Computed values

| Formula | Symmetry | System | Method | Surface energy [J/m²] |
|---|---|---|---|---|
| Zr3C2As2 | R-3m | (0001) surface | PBEsol | 0.35 |
| ScW3N6 | P63/mcm | (11-21) surface | r2SCAN | 1.24 |
| tetragonal O3TaTi2 | P4/mmm, tetragonal | (001)-oriented surface | r2SCAN | 1.41 |
| Li2Sc3Zr5N9 | P2/m | (001) surface | r2SCAN | 0.47 |